Simulation summary

thermal ALD of Mo on Mo(110) from MoO2(acac)2, then CH3CH(CH3)OH, doses: 10 Pa for 2 s then 100 Pa for 10 s, with 5 s purges, acac: acetylacetonate
functional: a mean-field microkinetic model on r2SCAN+rVV10//rev-vdW-DF2 (worse than guessing on published processes)
remark: this model missed its lab check; the model has no sink for the precursor's carbon, so any that stays limits growth; no growth of Mo, with solid C favoured; that may be false, as this functional puts deposition too far uphill
net number of Mo atoms deposited per unit area per cycle at 200 °C: 0.00 atoms/nm²
net number of Mo atoms deposited per unit area per cycle at 300 °C: 0.00 atoms/nm²
net number of Mo atoms deposited per unit area per cycle at 400 °C: 0.00 atoms/nm²